Simulation summary

underdense amorphous InGaZnO4 of density 4.75 g/cm³, O atom (neighbours Ga at 1.81 Å (which has 4 O), Zn at 1.86 Å (3 O), Ga at 1.99 Å (3 O); 2.67 Å from the defect) at an O vacancy holding two H (charge 0; as two H on metals; the missing O was bonded to 1 Ga and 2 Zn; nearest metals Ga at 1.8 Å, Zn at 2.0 Å, Zn at 2.8 Å, In at 2.9 Å and Ga at 3.7 Å) by DFT-r2SCAN (remark: such values missed their lab check; a learned potential made the glass) → ¹⁷O quadrupolar coupling constant C_Q 5.31 MHz, η (EFG) 0.56
amorphous indium gallium zinc oxide with an atomic ratio of In:Ga:Zn = 4:2:3, O atom (bonded to 2 In and 1 Ga; 3.84 Å from the defect) at interstitial H (charge -1; as a hydroxyl; nearest metals Zn at 2.7 Å, Ga at 2.7 Å, Zn at 2.7 Å, In at 2.8 Å and In at 3.0 Å) by DFT-r2SCAN (remark: such values missed their lab check; a learned potential made the glass; metals trap two of the electrons, and in HSE06 such forms are almost never as stable as charge +1; includes a lasting rearrangement of the glass) → ¹⁷O quadrupolar coupling constant C_Q 3.53 MHz, η (EFG) 0.52
indium gallium oxide (amorphous, 3 In per 1 Ga), O atom (bonded to 4 In; 3.53 Å from the defect) at interstitial H (charge -1; as a hydroxyl; nearest metals Ga at 2.5 Å, Ga at 2.5 Å, In at 2.5 Å, In at 2.6 Å and In at 2.7 Å) by HSE06 on r²SCAN geometries (remark: such values missed their lab check; a learned potential made the glass; metals trap two of the electrons, and in HSE06 such forms are almost never as stable as charge +1) → ¹⁷O quadrupolar coupling constant C_Q 3.33 MHz
amorphous indium gallium zinc oxide with an atomic ratio of In:Ga:Zn = 4:1:1, O atom (bonded to 3 In and 1 Ga; 3.12 Å from the defect) at interstitial H (charge -1; as a hydroxyl; nearest metals Ga at 2.5 Å, In at 2.6 Å, In at 2.7 Å, Ga at 2.8 Å and In at 3.1 Å) by HSE06 on r²SCAN geometries (remark: such values missed their lab check; a learned potential made the glass; metals trap two of the electrons, and in HSE06 such forms are almost never as stable as charge +1; includes a lasting rearrangement of the glass) → ¹⁷O quadrupolar coupling constant C_Q -1.26 MHz
amorphous indium gallium zinc oxide with an atomic ratio of In:Ga:Zn = 5:1:6, O atom (bonded to 4 Zn at 1.95 to 2.08 Å), quenched, defect-free, sample ID 4 by DFT-r2SCAN (remark: such values missed their lab check; a learned potential made the glass) → ¹⁷O quadrupolar coupling constant C_Q -2.85 MHz, η (EFG) 0.87
amorphous indium gallium zinc oxide with an atomic ratio of In:Ga:Zn = 1:3:2, O atom (bonded to 2 In and 1 Ga; 3.38 Å from the defect) at interstitial H (charge -1; as a hydroxyl; nearest metals Ga at 2.4 Å, In at 2.7 Å, In at 2.8 Å, Ga at 3.1 Å and Zn at 3.4 Å) by HSE06 on r²SCAN geometries (remark: such values missed their lab check; a learned potential made the glass; metals trap two of the electrons, and in HSE06 such forms are almost never as stable as charge +1) → ¹⁷O quadrupolar coupling constant C_Q 4.60 MHz
amorphous indium gallium zinc oxide with an atomic ratio of In:Ga:Zn = 1:1:4, O atom (neighbours Ga at 1.90 Å (which has 5 O), In at 2.10 Å (6 O), Zn at 2.11 Å (4 O), Zn at 2.20 Å (4 O); 2.79 Å from the defect) at an O vacancy (charge 0; the missing O was bonded to 1 Ga and 3 Zn; nearest metals Zn at 1.5 Å, Ga at 1.6 Å, Zn at 2.2 Å, Zn at 2.6 Å and Zn at 2.8 Å) by LAK on r²SCAN geometries (remark: such values missed their lab check; a learned potential made the glass; includes a lasting rearrangement of the glass) → ¹⁷O quadrupolar coupling constant C_Q 3.19 MHz, η (EFG) 0.80
amorphous indium gallium zinc oxide with an atomic ratio of In:Ga:Zn = 1:3:6, O atom (bonded to 1 Ga and 2 Zn at 1.83 to 1.94 Å), quenched, defect-free, sample ID 3 by r²SCAN with semicore states (remark: such values missed their lab check; a learned potential made the glass) → ¹⁷O quadrupolar coupling constant C_Q 5.31 MHz
indium zinc oxide (amorphous, 5 In per 1 Zn), O atom (bonded to 4 In; 3.04 Å from the defect) at interstitial H (charge -1; as a hydroxyl; nearest metals In at 2.7 Å, In at 2.8 Å, In at 2.8 Å, In at 2.8 Å and In at 2.9 Å) by LAK on r²SCAN geometries (remark: such values missed their lab check; a learned potential made the glass; metals trap two of the electrons, and in HSE06 such forms are almost never as stable as charge +1; includes a lasting rearrangement of the glass) → ¹⁷O quadrupolar coupling constant C_Q 1.35 MHz
amorphous indium gallium zinc oxide with an atomic ratio of In:Ga:Zn = 2:1:2, O atom (bonded to 1 In and 3 Zn; 3.17 Å from the defect) at an O vacancy holding one H (charge +1; as H on metal; the missing O was bonded to 2 In and 2 Zn; nearest metals Zn at 1.8 Å, Zn at 1.9 Å, In at 2.2 Å, In at 2.6 Å and Ga at 3.4 Å) by HSE06 on r²SCAN geometries (remark: such values missed their lab check; a learned potential made the glass) → ¹⁷O quadrupolar coupling constant C_Q 1.44 MHz
amorphous indium gallium zinc oxide with an atomic ratio of In:Ga:Zn = 2:1:1, O atom (bonded to 3 In and 1 Ga; 2.74 Å from the defect) at an O vacancy holding two H (charge 0; as two H on metals; the missing O was bonded to 4 In; nearest metals In at 1.9 Å, In at 2.4 Å, In at 2.6 Å, In at 3.5 Å and In at 3.6 Å) by DFT-r2SCAN (remark: such values missed their lab check; a learned potential made the glass; includes a lasting rearrangement of the glass; the sign means little, as η is near 1) → ¹⁷O quadrupolar coupling constant C_Q 2.45 MHz, η (EFG) 0.91
indium zinc oxide (amorphous, 1 In per 1 Zn), O atom (bonded to 3 In and 1 Zn; 3.88 Å from the defect) at interstitial H (charge +1; as a hydroxyl; nearest metals Zn at 2.3 Å, Zn at 2.5 Å, In at 2.6 Å, Zn at 2.9 Å and In at 2.9 Å) by LAK on r²SCAN geometries (remark: such values missed their lab check; a learned potential made the glass) → ¹⁷O quadrupolar coupling constant C_Q -2.36 MHz
amorphous indium gallium zinc oxide with an atomic ratio of In:Ga:Zn = 3:1:1, O atom (bonded to 1 In, 1 Ga and 2 Zn; 3.25 Å from the defect) at interstitial H (charge +1; as a hydroxyl; nearest metals In at 2.6 Å, Zn at 2.7 Å, In at 2.7 Å, Ga at 2.7 Å and In at 2.8 Å) by LAK on r²SCAN geometries (remark: such values missed their lab check; a learned potential made the glass) → ¹⁷O quadrupolar coupling constant C_Q -3.34 MHz
amorphous indium gallium zinc oxide with an atomic ratio of In:Ga:Zn = 1:2:1, O atom (bonded to 1 In, 2 Ga and 1 Zn; 2.93 Å from the defect) at interstitial H (charge -1; as H on metal; nearest metals Ga at 1.6 Å, Zn at 2.1 Å, Ga at 2.7 Å, Ga at 3.1 Å and Ga at 3.2 Å) by LAK on r²SCAN geometries (remark: such values missed their lab check; a learned potential made the glass; usually not the lowest form at this charge; includes a lasting rearrangement of the glass) → ¹⁷O quadrupolar coupling constant C_Q -2.58 MHz
amorphous In-Ga oxide (In:Ga = 2:1), O atom (bonded to 3 In and 1 Ga at 1.96 to 2.39 Å), defect-free, quenched sample 1 by DFT-r2SCAN (remark: such values missed their lab check; a learned potential made the glass) → ¹⁷O quadrupolar coupling constant C_Q 4.07 MHz, η (EFG) 0.43
amorphous Ga2O3, O atom (bonded to 3 Ga; to 2 Ga without the defect; 3.04 Å from the defect) at an O vacancy (charge 0; the missing O was bonded to 3 Ga; nearest metals Ga at 1.7 Å, Ga at 1.9 Å, Ga at 3.1 Å, Ga at 3.2 Å and Ga at 3.7 Å) by HSE06 on r²SCAN geometries (remark: such values missed their lab check; a learned potential made the glass; includes a lasting rearrangement of the glass) → ¹⁷O quadrupolar coupling constant C_Q -5.39 MHz
amorphous indium gallium zinc oxide with an atomic ratio of In:Ga:Zn = 1:1:2, O atom (bonded to 2 In and 1 Zn; 3.61 Å from the defect) at an O vacancy (charge +2; the missing O was bonded to 1 Ga and 2 Zn; nearest metals Zn at 1.9 Å, Zn at 2.1 Å, Ga at 2.6 Å, Ga at 3.1 Å and Zn at 3.2 Å) by DFT-r2SCAN (remark: such values missed their lab check; a learned potential made the glass) → ¹⁷O quadrupolar coupling constant C_Q 5.15 MHz, η (EFG) 0.60